DFT results

Ga2AlSbAs2 [C2] by DFT-PBEsol -> mass per unit volume 4.923 g/cm^3, nearest-neighbor distance averaged over all atoms 2.490 Å, cell parameter a 5.828 Å, cell length b 17.41 Å, unit-cell edge length c 5.825 Å, β (conventional cell) 90.02 °
GaAl4As2P3 [P1] by DFT-PBEsol -> mass per unit volume 3.272 g/cm^3, nearest-neighbor distance averaged over all atoms 2.385 Å, cell parameter a 5.548 Å, cell length b 6.792 Å, unit-cell edge length c 6.796 Å, average distance between As and its 4 nearest neighbours 2.449 Å